formula, symmetry, system, method, remark, result, experimental value
Ta3Cd (001), P4/nmm, -, r²SCAN, -, workfunction 4.06 eV, -
Ni9CdInSnN3, Amm2, -, r²SCAN, -, E_ads(H) from r2SCAN -0.44 eV, -
NiPt2 (210), Pnma, -, r²SCAN, -, surface energy 1.72 J/m2, -
beryllium tungstate, F-43m, -, r²SCAN, -, average volume per atom 19.9 Å3/atom, -
CsCa2NH2 (0001), P-3m1, -, r2SCAN+rVV10, may be polar, surface energy 1.21 J/m2, -
SiC, Cmc21, -, r²SCAN, -, effective mass of electrons 0.66 m_0, SiC (phase not stated): electron mass = 0.6 m_e
Mn3Ir2Sb3, Imm2, -, r²SCAN, -, ΔHf -0.29 eV per atom, -
Ag7GeS6, P213, -, HSE06, -, calculated energy gap 0.00 eV, -
Cu5TaO6, C2/c, -, r2SCAN+U+rVV10, -, density 6.96 g cm⁻³, -
perovskite calcium titanate, Pnma, -, HSE06, -, total magnetic moment per atom 0.00 μB/atom, -
GdSn22SbO48, Cmm2, -, r²SCAN, -, ΔHf -1.91 eV per atom, -
Ni2FeTe4, C2/m, -, r²SCAN, -, G-modulus 30 GPa; Young's modulus 76 GPa, -
CuHgBe2InTe5, P1, -, r²SCAN, -, ΔHf -0.35 eV per atom, -
Ag2S, P212121, -, r2SCANh, -, ΔHf -0.14 eV per atom, "Ag2S (alpha, orthorhombic, P21/c): formation enthalpy = -32.59 kJ/mol (298 K)"
Rh7Sn, Fm-3m, -, r²SCAN, -, density 12.11 g cm⁻³; energy above the lowest-energy combination of other phases 8 meV/atom; cohesive energy per atom 5.30 eV per atom; total DOS at the Fermi energy 0.91 per eV per atom, -
Li2GaAlO4, R-3m, "neutral Ga-site vacancy (V_Ga), Ga-rich growth conditions", r²SCAN, -, defect formation enthalpy ΔHf 9.51 eV, -
BaSrCuScO3Te, P4/nmm, -, HSE06+D3, -, total magnetic moment per atom 0.00 μB/atom, -
Gd16MnSi7O40, P1, -, HSE06, -, calculated band gap with SOC 2.90 eV, -
RbPSeS2, Immm, -, r2SCAN+rVV10, -, bulk modulus 15 GPa, -
ThPd3Be2, P6/mmm, -, r²SCAN, -, average volume per atom 15.3 Å3/atom, -
CdI2-type germanium disulfide, -, -, r2SCAN+D4, -, bulk modulus 40 GPa, GeS2 (amorphous): bulk modulus = 13.5 GPa
Zn4Ga7O4N7HF, Pmn21, -, HSE06+D3, -, calculated minimum direct band gap 2.48 eV; calculated band gap with SOC 2.48 eV; density 5.84 g cm⁻³; energy above the lowest-energy combination of other phases 27 meV/atom, -
BiSn4V15O48, P1, -, HSE06, -, calculated band gap with SOC 3.12 eV, -
zinc germanium nitride, I-42d, Te substitutional on N (Te_N), a hydrogen-like model (on r2SCAN's band mass), a hydrogen-like estimate, "Te donor level below the conduction band minimum (HSE06) 0.03 eV; min(ET − EV, EC − ET) for the deepest defect level in HSE06 0.03 eV", -